DFT results

| formula | system | method | remark | defect level (+3/+2) above EV of a-InGaZnO4 [eV] |
|---|---|---|---|---|
| carbon substituting for oxygen near the interface of amorphous SiO2 on amorphous InGaZnO4 | distance from interface 1 into the amorphous SiO2: 1.2 Å | r²SCAN | one site in one model; a metastable level in HSE06; a nearby site is lower; a lower state of another sort isn't counted; includes a wider rearrangement of the stack; the same calculation in HSE06 missed its lab check | 0.16 |